We ran a mean-field microkinetic model on rev-vdW-DF2 (worse than guessing on published processes) on MoSi₂ thermal ALD using MoO₂Br₂ as the first precursor and SiH₃Cl as the second, on the Mo/Si-terminated tetragonal MoSi₂(110) substrate (doses: 10 Pa for 2 s then 100 Pa for 10 s, with 5 s purges) (remark: this model missed its lab check; some by-products' volatility is assumed; no growth of MoSi2, with solid SiO2 favoured; that may be false, as this functional puts deposition too far uphill) and found that its net Mo growth per cycle (400 °C) is 0.00 atoms/nm² and its net Si growth per cycle (400 °C) is 0.00 atoms/nm².

We ran a mean-field microkinetic model on r2SCAN+rVV10//rev-vdW-DF2 (worse than guessing on published processes) on thermal ALD of Mo on Mo(321) from Mo(CO)6, then H2 (doses: 10 Pa for 2 s then 100 Pa for 10 s, with 5 s purges) (remark: this model missed its lab check; every site acts as a step edge in the model; the model has no sink for the precursor's carbon, so any that stays limits growth; saturation is unsure, as dense layers rebuild the surface; unlimited, CVD-like growth from an endless supply of gas, with solid C favoured; the precursor alone deposits more if its residues can form a compound) and found that its net Mo growth per cycle (200 °C) is 7.9 atoms/nm².

When thermal ALD of Mo2N on Mo/N-terminated β-Mo2N(001) from MoOCl4, then N2H4 (doses: 10 Pa for 2 s then 100 Pa for 10 s, with 5 s purges) is calculated with a mean-field microkinetic model on r2SCAN+rVV10//rev-vdW-DF2 (worse than guessing on published processes) (remark: this model missed its lab check; the model lacks some of a nitride's states, so a lack of growth may be false; saturation is unsure, as dense layers rebuild the surface; no growth of Mo2N, with solid MoCl3 favoured; that may be false, as this functional puts deposition too far uphill), the net Mo growth per cycle (100 °C) is 0.00 atoms/nm², the net N growth per cycle (100 °C) is 0.00 atoms/nm², the net Mo growth per cycle (200 °C) is 0.00 atoms/nm² and the net N growth per cycle (200 °C) is 0.00 atoms/nm².

When MoOCl₄/SiH₃N(CH₃)₂ thermal ALD of Mo₅Si₃ (MoOCl₄ dosed first) on Si-terminated Mo₅Si₃(110) (doses: 10 Pa for 2 s then 100 Pa for 10 s, with 5 s purges) is calculated with a mean-field microkinetic model on r2SCAN+rVV10//rev-vdW-DF2 (worse than guessing on published processes) (remark: this model missed its lab check; saturation is unsure, as dense layers rebuild the surface; no growth of Mo5Si3, with solid SiO2 favoured; that may be false, as this functional puts deposition too far uphill), the net Mo growth per cycle (100 °C) is 0.00 atoms/nm², the net Si growth per cycle (100 °C) is 0.00 atoms/nm², the net Mo growth per cycle (400 °C) is 0.00 atoms/nm² and the net Si growth per cycle (400 °C) is 0.00 atoms/nm².